First-principles data

| formula | space group | system | theory | remark | result |
|---|---|---|---|---|---|
| La2 Lu1 O6 Sc1 (11-20) | P-6m2 | 3.8 Å thick film | HISS | - | calculated energy band gap 5.03 eV |
| Ag1 Au1 Cr1 Pd1 | Pmmm | - | r2SCAN | - | Poisson's ratio from the Hill-averaged bulk and shear moduli 0.341; polycrystalline longitudinal sound velocity 4.056 km s⁻¹; shear sound speed (polycrystalline) 1.991 km s⁻¹; θ_D^el 263.2 K |
| Br2 Cl1 Cs2 I1 Pt1 | Pm | - | PBEsol | doubtful | directionally averaged hole effective mass (harmonic mean) 2.566 m_0 |
| Nb2 S1 | C2/m | substitutional Cl impurity at the S site (ClS) (site 1 of 2), 1 out of 12 | optB88-vdW | doubtful: it includes the strain energy of another functional's geometry | substitutional energy 1.55 eV |
| Br10 Hf3 I2 Ti1 | Cm | - | r2SCAN | - | max. atomic spin moment m_s 1.476 μ_B |
| TiSnS4 | P2221 | neutral S-on-Sn antisite, 24-atom cell | evGW0@r2SCAN | - | calculated largest gap near E_F 2.302 eV; calculated E_LUMO − E_HOMO 2.302 eV |
| YPd4P2 | P42/mnm | neutral Y interstitial, 28-atom cell | optB88-vdW | - | mean density of states in a window of roughly ±0.4 eV centred on E_F 0.417 states/eV per atom |
| Ta2 Ti2 Zn1 (010) | Fmmm | 4.3 Å thick film | PBEsol | - | γ_surf 2.03 J/m² |
| Hf1 N4 Ti2 Zr1 | R-3m | substitutional Nb impurity at the Hf site (NbHf), 1 out of 4 | rev-vdW-DF2 | - | mean density of states in a window of roughly ±0.4 eV centred on E_F 0.388 states/eV per atom |
| N5 Nb3 Ti2 (100) | C2/m | 10.2 Å thick film | r2SCAN | - | work function 3.16 eV |
| Ag2 Hg1 S3 Sn1 Te1 | Cm | - | LDA | doubtful: it includes the strain energy of another functional's geometry | formation enthalpy -0.20 eV/atom |
| Ag1 Mg1 Pd2 | P4/mmm | - | HSEsol | doubtful: the average over energy may be far from the value at the Fermi level itself, and can even change the other way | mean density of states in a window of roughly ±0.4 eV centred on E_F 0.222 states/eV per atom |
| Ni5 Pd2 Pt2 (100) | C2/m | 5.2 Å thick film | HISS | - | calculated energy band gap 0.00 eV |
| Bi1 Br1 Ca1 S2 (010) | C2/m | 8.0 Å thick film | HSE06 | - | calculated E_g (direct) 3.049 eV |
| Au1 P1 Sr2 | R3m | - | HSE06 | - | elastic modulus C44 12.93 GPa; Poisson's ratio from the Hill-averaged bulk and shear moduli 0.279; polycrystalline longitudinal sound velocity 3.138 km s⁻¹; shear sound speed (polycrystalline) 1.739 km s⁻¹; θ_D^el 180.8 K |
| Rb3MgH5 | I4/mcm | Sb substituting for Mg, 1 in 4 | PBEsol | - | total magnetization of the cell 1 μ_B; max. atomic spin moment m_s 0.204 μ_B |
| Au1 Ba1 Mg2 Si1 (100) | I4mm | 6.8 Å thick film | HSEsol | - | calculated energy band gap 0.00 eV |
| Ba1 Mg1 S2 (100) | Pmmn | 12.5 Å thick film | r2SCAN | - | calculated E_g (direct) 3.140 eV |
| layered perovskite NaLaTiO4 | - | substitutional S impurity at the O site (SO) (5-fold site), doped with 12.5% sulfur | AM05 | - | calculated largest gap near E_F 1.131 eV; calculated E_LUMO − E_HOMO 1.131 eV |
| Cd1 Cu2 Ge1 S3 Te1 (010) | Cm | 7.9 Å thick film | PBEsol | - | valence band maximum below the vacuum level 5.40 eV |
| Cd2 Mg2 S5 Zn1 (100) | Imm2 | 8.0 Å thick film | r2SCAN | - | EA 3.63 eV |
| At1 Br1 Mg1 | C2/m | - | PET-MAD-S 1.6+D3(BJ) (machine-learned potential) | - | B_0 16 GPa |
| Cd2 Se2 Te3 Zn3 | Cm | - | N12-SX | - | calculated E_g (direct) 1.750 eV |
| Ag1 Al3 Y4 (110) | P4/mmm | 7.5 Å thick film | r2SCAN+SOC | - | mean density of states in a window of roughly ±0.2 eV centred on E_F 0.935 states/eV per atom |